Simulation summary

MgY₂ScC (P4/mmm, tetragonal), neutral magnesium vacancy, 40-atom cell, from the pure elements | WC (remark: doubtful: it includes the strain energy of another functional's geometry) | formation energy E_f: 1.74 eV
KCrOsO₆ (P312, trigonal) | HSEsol (remark: not the ground state) | max. atomic spin moment ms: 2.351 μ_B
La2PtAu3Al4 (P-4m2), neutral Au-on-La antisite, 30-atom cell, from the pure elements | r²SCAN+SOC (remark: doubtful: it includes the strain energy of another functional's geometry) | formation energy E_f: 3.57 eV
Sc₅SbTe₄ (I4/m, tetragonal) | DFT-PBEsol | formation energy per atom: -1.15 eV atom⁻¹
Y5InTe4, (001) film, about 9 Å thick (on the ordered crystal's own axes), with Tl for the outermost In | DFT-r2SCAN | WF: 3.12 eV
MgBeZn₂Te₄(112̄0) surface (P3m1, trigonal), 10.6 Å film | DFT-r2SCAN | γ_surf: 0.25 J/m²
AuSbTe (C2/c), (110) surface, 4.2 Å film | DFT-PBEsol | ionization energy: 4.57 eV
RhPtNi₂Ge₂ (P4mm, tetragonal) | DFT-PBEsol | density of states N(E) averaged over approximately EF ± 0.4 eV: 0.493 states/eV per atom | Hill shear modulus: 59.39 GPa | Hill Young's modulus EH: 163.2 GPa | stiffness matrix element C11: 258.6 GPa | stiffness matrix element C12: 195.4 GPa | stiffness matrix element C13: 172.8 GPa
YbMn₂Ge₂(100) surface (I4/mmm, tetragonal), 7.8 Å film | DFT-HSE06 | calculated bandgap: 0.00 eV
Ca₂CdSbBi(100) surface (Cmc2₁, orthorhombic), 4.7 Å film | DFT-PBEsol | conduction band minimum below the vacuum level: 3.73 eV
Zn2STe (Cm), Sb substituting for Te (site 2 of 3), 1 in 9 | SG4 | calculated E_LUMO − E_HOMO: 0.000 eV
GaAl₇P₈ (P3m1, trigonal), neutral phosphorus vacancy (site 2 of 8), 48-atom cell | WC (remark: doubtful: the moment doesn't fit the electron count, so bands are partly filled on this k-mesh) | total spin magnetic moment of the cell: 0.875 μ_B | max. atomic spin moment ms: 0.069 μ_B